RuGe2 [C2/m] by HSE06 => calculated energy band gap 0.1 eV
Y4RhPd15 [P4/mmm] by r2SCAN => E_f -0.7 eV/atom